Compound & Symmetry & System & Theory & Remark & Result \\
\hline
CHf4N2 & No. 119 & Zr on the Hf site (Zr_Hf) (4-fold site), site fraction 1/20 & PBE & - & DOS within ~0.4 eV of EF 0.494 states/eV per atom \\
Al2AsGaP2 & No. 8 & - & r²SCAN & - & mean interatomic distance between aluminum and its 4 nearest neighbouring atoms 2.400 Å \\
Ni2Sc & No. 227 & Lu on the Sc site (Lu_Sc), site fraction 1/8 & PBE & - & DOS within ~0.4 eV of EF 0.822 states/eV per atom \\
NbRh & - & (110)-oriented slab, ~8 Å thick, outermost Rh replaced by Ir & PBEsol & - & workfunction 4.61 eV \\
HfSi4Zr (100) surface & No. 51 & film 7.3 angstroms in thickness & vdW-DF-C09 & doubtful: it includes the strain energy of another functional's geometry & surface energy 1.92 J/m^2 \\
Ru & Fm-3m & (111) surface, 13.2 Å film & r²SCAN & - & DOS within ~0.2 eV of EF 1.279 states/eV per atom \\
S7SeW4 & No. 156 & neutral S monovacancy (V_S) (site 1 of 7), 48-atom host supercell, chemical potentials taken from the elemental phases & PBE+D3(BJ) & - & formation energy 3.57 eV \\
AlGaN2 (11-20) surface & No. 156 & film 4.7 angstroms in thickness & HSE06@PBE & - & calculated Eg 2.85 eV \\
MoW2Al & Imm2 & - & r²SCAN & - & density ρ 13.12 g/cm^3; average nearest-neighbour interatomic distance 2.671 Å; lattice constant a 3.189 Å; lattice constant b 4.436 Å; c lattice constant 8.779 Å; mean interatomic distance between molybdenum and its 8 nearest neighbouring atoms 2.722 Å \\
Al3AsGaIn2Sb5 & No. 8 & - & PET-OMat-S (machine-learned potential) & - & cell volume per atom 31.0 Å^3/atom \\
AuCu3-type In3Sc (111) surface & - & film 7.7 angstroms in thickness & revPBE & - & workfunction 3.88 eV \\
CrSn2 & - & (0001)-oriented slab, ~7 Å thick, outermost Cr replaced by Mo & PBE & doubtful & near-EF spin polarization -17.51 % \\
BiBr2Cl2Li & No. 65 & isolated sheet, 5L & MACE-MPA-0+D3(BJ) (machine-learned potential) & - & cleavage energy Ecl 0.21 J/m^2 \\
HfSeTe & - & isolated sheet & LDA & - & DOS within ~0.4 eV of EF 0.240 states/eV per atom \\
HfO4Si (110) surface & No. 216 & film 8.7 angstroms in thickness & PBE & doubtful: it includes the strain energy of another functional's geometry & surface energy 1.57 J/m^2 \\
alpha-MoSi2 & No. 139 & - & LDA & - & DOS within ~0.2 eV of EF 0.088 states/eV per atom \\
MgZn4O5 & Cm & neutral O vacancy (site 2 of 5), 30-atom cell, from the pure elements & PBEsol & - & formation energy 4.24 eV \\
MgScB4 & Immm & - & r²SCAN & - & DOS within ~0.4 eV of EF 0.174 states/eV per atom \\
SrIr2 & Fd-3m & - & r²SCAN & - & DOS within ~0.4 eV of EF 0.888 states/eV per atom \\
L12 AuPd3 (111) surface & - & film 11.3 angstroms in thickness & PBEsol & - & workfunction 5.43 eV \\
AlB2N3 & I-4m2 & (100) surface, 8.1 Å film & r²SCAN & doubtful: it includes the strain energy of another functional's geometry & surface energy 2.17 J/m^2 \\
CIn2S & No. 156 & - & PET-MAD-S 1.6+D3(BJ) (machine-learned potential) & - & bulk elastic modulus 76 GPa \\
NaPF6 & Fm-3m & (001) surface, 3.9 Å film & PBE0@PBE & - & electron affinity (EA) 1.26 eV \\
TaSi2 & P3212 & - & PBEsol & - & DOS within ~0.4 eV of EF 0.307 states/eV per atom \\